{"compound": "monoclinic Ba2SrReO6", "space_group": "C2/m, monoclinic", "system": "neutral native O interstitial (O_i), supercell size: 30 atoms, reference: pure elements", "method": "DFT-HSE06", "remark": "doubtful: it includes the strain energy of another functional's geometry", "formation energy [eV]": -1.25}
{"compound": "orthorhombic Ag6Cu5Al", "space_group": "Amm2, orthorhombic", "system": "neutral Ag-site vacancy (VAg) (next to 6 Ag and 6 Cu), supercell size: 36 atoms, reference: pure elements", "method": "DFT-PBEsol", "formation energy [eV]": 1.08}
{"compound": "rhombohedral YScO3", "space_group": "R3, rhombohedral", "system": "neutral Sc-site vacancy (VSc) (site 2 of 2), supercell size: 30 atoms, reference: pure elements", "method": "DFT (LDA)", "remark": "doubtful: it includes the strain energy of another functional's geometry", "formation energy [eV]": 13.63}
{"compound": "monoclinic Ga7P2As4Sb", "space_group": "Cm, monoclinic", "system": "neutral Ga on the As site (GaAs) (site 4 of 4), supercell size: 42 atoms, reference: pure elements", "method": "DFT-PBEsol", "formation energy [eV]": 1.86}
{"compound": "orthorhombic Ge2Si", "space_group": "C2221, orthorhombic", "system": "neutral native Ge interstitial (Ge_i), 24-atom supercell, Ge-rich conditions", "method": "LAK", "remark": "doubtful: it includes the strain energy of another functional's geometry", "formation energy [eV]": 3.55}
{"compound": "monoclinic Ta2MoAlN2", "space_group": "P21/m, monoclinic", "system": "neutral N-site vacancy (VN) (next to 1 Mo and 5 Ta), supercell size: 24 atoms, reference: pure elements", "method": "PET-OMat-S (machine-learned potential)", "formation energy [eV]": 2.36}
{"compound": "Ca2Ni4InSi3", "space_group": "P-4m2", "system": "neutral Si-on-Ni antisite (site 3 of 3), 30-atom cell, from the pure elements", "method": "DFT-r2SCAN", "formation energy [eV]": 0.56}
{"compound": "monoclinic BiTeO4", "space_group": "Cc, monoclinic", "system": "neutral O-site vacancy (VO) (site 3 of 8), supercell size: 24 atoms, reference: pure elements", "method": "MS0", "remark": "doubtful: it includes the strain energy of another functional's geometry", "formation energy [eV]": 2.35}
{"compound": "Ag8SeTe3", "space_group": "P1", "system": "neutral Ag vacancy (next to 3 Ag and 3 Te), 24-atom cell, from the pure elements", "method": "DFT (LDA)", "remark": "doubtful: it includes the strain energy of another functional's geometry", "formation energy [eV]": 0.61}
{"compound": "rhombohedral LaAuGa2", "space_group": "R-3m, rhombohedral", "system": "neutral Ga on the Au site (GaAu), supercell size: 32 atoms, reference: pure elements", "method": "DFT-HSE06", "remark": "doubtful: it includes the strain energy of another functional's geometry", "formation energy [eV]": 0.39}
{"compound": "monoclinic Sn4GeS4Se", "space_group": "Cm, monoclinic", "system": "neutral S-site vacancy (VS) (site 2 of 4), supercell size: 30 atoms, reference: pure elements", "method": "PET-OMAD-S (machine-learned potential)", "formation energy [eV]": 1.65}
{"compound": "orthorhombic Ca2Ni2Zn", "space_group": "Immm, orthorhombic", "system": "neutral Ni-site vacancy (VNi), supercell size: 40 atoms, reference: pure elements", "method": "PET-OMat-S (machine-learned potential)", "formation energy [eV]": 0.80}